Calculated properties

r²SCAN predicts that tetragonal Ra<sub>2</sub>InO<sub>3</sub>Br [P4/nmm, tetragonal] has a modulus of the bromine nuclear quadrupole coupling e²Qq/h of 35.9 MHz and a highest pure quadrupole resonance frequency of bromine of 18.0 MHz.